* ZnAlSbTe (space group R3m): a learned potential, quasi-harmonic to first order, on a structure that the potential relaxed and DFT didn't MLIP-predicted CLTE at room temperature, averaged over the three axes 6.2 ppm/°C, linear thermal expansivity α averaged over 300–1000 K with a machine-learned force field 6.8 ppm/°C, mean Grüneisen constant at room temperature using a machine-learned force field 0.76, αV KT (300 K, ML potential) 1.03 MPa/K, lattice thermal expansion coefficient (1/a)(da/dT) at room temperature with an ML potential 6.2 ppm/°C, MLIP-predicted axial thermal expansion coefficient αb at room temperature 6.2 ppm/°C
* N6ScZr5 (space group C2/m): a learned potential, quasi-harmonic to first order, on a structure that the potential relaxed and DFT didn't MLIP-predicted CLTE at room temperature, averaged over the three axes 6.0 ppm/°C, linear thermal expansivity α averaged over 300–1000 K with a machine-learned force field 7.1 ppm/°C, mean Grüneisen constant at room temperature using a machine-learned force field 1.72, αV KT (300 K, ML potential) 4.65 MPa/K
* BF5Mg (space group C2/c): a learned potential, quasi-harmonic to first order, on a structure that the potential relaxed and DFT didn't MLIP-predicted CLTE at room temperature, averaged over the three axes 24.9 ppm/°C, mean Grüneisen constant at room temperature using a machine-learned force field 0.66, αV KT (300 K, ML potential) 1.65 MPa/K
* CoLi4Ni3O16P4 (space group Pm): a learned potential, quasi-harmonic to first order, on a structure that the potential relaxed and DFT didn't MLIP-predicted CLTE at room temperature, averaged over the three axes 12.2 ppm/°C, linear thermal expansivity α averaged over 300–1000 K with a machine-learned force field 14.3 ppm/°C, mean Grüneisen constant at room temperature using a machine-learned force field 1.42, αV KT (300 K, ML potential) 4.01 MPa/K
* N2TiZr2 (space group C2/m): a learned potential, quasi-harmonic to first order, on a structure that the potential relaxed and DFT didn't MLIP-predicted CLTE at room temperature, averaged over the three axes 5.5 ppm/°C, linear thermal expansivity α averaged over 300–1000 K with a machine-learned force field 6.5 ppm/°C, mean Grüneisen constant at room temperature using a machine-learned force field 1.39, αV KT (300 K, ML potential) 3.36 MPa/K
* chalcopyrite P2SiZn (space group I-42d): a learned potential, quasi-harmonic to first order, on a structure that the potential relaxed and DFT didn't MLIP-predicted CLTE at room temperature, averaged over the three axes 4.6 ppm/°C, linear thermal expansivity α averaged over 300–1000 K with a machine-learned force field 5.6 ppm/°C, mean Grüneisen constant at room temperature using a machine-learned force field 0.72, αV KT (300 K, ML potential) 1.30 MPa/K, lattice thermal expansion coefficient (1/a)(da/dT) at room temperature with an ML potential 5.7 ppm/°C, MLIP-predicted axial thermal expansion coefficient αb at room temperature 5.7 ppm/°C [observed: linear thermal expansion coefficient 4.4 10⁻⁶/K (chalcopyrite, polycrystal, 298 K)]
* Hf2Si2Zr (space group Pmc21): a learned potential, quasi-harmonic to first order, on a structure that the potential relaxed and DFT didn't MLIP-predicted CLTE at room temperature, averaged over the three axes 7.1 ppm/°C, linear thermal expansivity α averaged over 300–1000 K with a machine-learned force field 7.6 ppm/°C, mean Grüneisen constant at room temperature using a machine-learned force field 1.49, αV KT (300 K, ML potential) 3.07 MPa/K, lattice thermal expansion coefficient (1/a)(da/dT) at room temperature with an ML potential 8.5 ppm/°C, MLIP-predicted axial thermal expansion coefficient αb at room temperature 6.3 ppm/°C
* Ag2BaO2 (space group I41/amd): a learned potential, quasi-harmonic to first order, on a structure that the potential relaxed and DFT didn't MLIP-predicted CLTE at room temperature, averaged over the three axes 15.1 ppm/°C, mean Grüneisen constant at room temperature using a machine-learned force field 1.37, αV KT (300 K, ML potential) 2.79 MPa/K, lattice thermal expansion coefficient (1/a)(da/dT) at room temperature with an ML potential 28.8 ppm/°C, MLIP-predicted axial thermal expansion coefficient αb at room temperature 28.8 ppm/°C, thermal expansion coefficient along the c axis at room temperature from a machine-learned potential -12.3 ppm/°C